Calculated properties

| Formula | Space group | Case | Functional | Remark | Result |
|---|---|---|---|---|---|
| missing oxygen atom in amorphous In-W oxide with an In-to-W atomic ratio of 5:1 | - | mean over sites, E<sub>F</sub> = E<sub>CBM</sub>, vs. ½O<sub>2</sub> | r2SCAN meta-GGA | a learned potential made the glass; not checked against measurements; single trapped electrons weren't searched, and may be lower in hybrids; at some sites another trap is over 1 eV lower | formation energy at charge 0 3.75 eV |
| amorphous ternary oxide containing indium and gallium in a mole ratio of 1 to 5 | - | O atom (neighbours Ga at 1.96 Å (which has 4 O), Ga at 1.97 Å (4 O), In at 2.18 Å (5 O), In at 2.38 Å (6 O); 2.25 Å from the defect) at an O vacancy (charge +2; the missing O was bonded to 1 In and 2 Ga; nearest metals Ga at 2.1 Å, In at 2.3 Å, Ga at 3.1 Å, Ga at 3.5 Å and In at 3.6 Å), smeared by 1 eV, energy axis anchored to the peak position measured for ZnO | r2SCAN with a full core hole | such values missed their lab check; a learned potential made the glass | onset energy of the oxygen K-edge NEXAFS spectrum at the 0.25 Mb level 532.68 eV; centroid energy of the O K-edge absorption spectrum between 528 and 548 eV 538.35 eV; position of the 1st of 3 absorption peaks at the O K edge 534.0 eV; O K-edge absorption peak energy (2nd of 3 peaks) 537.1 eV; photon energy at the 3rd of 3 O K-edge absorption maxima 540.7 eV |
| monoclinic BiSbTe<sub>3</sub> | P2/m, #10 | point defect Ti<sub>i</sub>, alloy with ordered site occupancies | HSE06 hybrid DFT | an unsure finite-size correction; a lower state may be missing; spin-orbit coupling matters here, and is left out; less sure for a partly filled d or f shell; a charge may not be stable; this method missed its lab check | transition level ε(2+/3+) measured from the VBM 0.24 eV; transition level ε(2+/3+) measured down from the CBM 0.39 eV |
| diffusion of the Si self-interstitial along the coincidence interface of Si-terminated NiSi2(111) with Ti-terminated TiN(111) | - | 7:12 heterointerface supercell, azimuthal angle 10.9°, misfit strain of -2.8% and -2.8% accommodated in TiN | r2SCAN meta-GGA | this method missed its lab check; an idealized interface; a path might leave an antisite behind; the defect's lowest form includes an antisite, and might come apart | lowest-direction migration energy relative to bulk 0.62 eV; migration barrier in the easiest direction minus the bulk's, plus the segregation energy -2.65 eV |